CdSr2RbF8 [Pmmm] was studied in r2SCAN, where its formation energy per atom equals -3.2 eV atom⁻¹.
Within r2SCAN, CdLaK2F8 [Pmmm] is found to have a formation energy per atom of -3.1 eV atom⁻¹.
RhYbF6 [Fm-3m] was studied in r2SCAN, where its formation energy per atom equals -2.9 eV atom⁻¹.
Within r2SCAN, ordered Ta0.2Nb0.8Ir [P4/mmm] is found to have a formation energy per atom of -0.6 eV atom⁻¹.
Within r2SCAN, Al4AuPd3 [R3] is found to have a formation energy per atom of -0.8 eV atom⁻¹.
Within r2SCAN, V7Pt [I4/mmm] is found to have a formation energy per atom of -0.3 eV atom⁻¹.
Cd2CuAgF8 [P-1] was studied in r2SCAN, where its formation energy per atom equals -2.0 eV atom⁻¹.
Within r2SCAN, Ti3Au4Zn2 [C2/m] is found to have a formation energy per atom of -0.3 eV atom⁻¹.
Within r2SCAN+rVV10, C4H8CuN4O8 [C2/c] is found to have a formation energy per atom of -0.4 eV atom⁻¹.
VThO4Cl [C2/m] was studied in r2SCAN, where its formation energy per atom equals -3.1 eV atom⁻¹.
In2Nb3S6 [R32] was studied in r2SCAN+rVV10, where its formation energy per atom equals -1.1 eV atom⁻¹.
V3MnRu4 [Pmmm] was studied in r2SCAN, where its formation energy per atom equals -0.3 eV atom⁻¹.